Calculated properties

Compound & Space group & System & Method & avg. 1NN radial relaxation around the defect (+ outward, − inward) [angstrom] & max. displacement of host atoms [angstrom] \\
\hline
Mo₂W₂Se₅Te₃ & Pm, no. 6 & neutral Mo(W) (next to 5 Se and 1 Te), 24-atom simulation cell & r2SCAN+rVV10 & 0.001 & 0.009 \\
AlFeNaH₆ & P312, no. 149 & neutral Vac(Na), 72-atom simulation cell & r²SCAN & 0.002 & 0.100 \\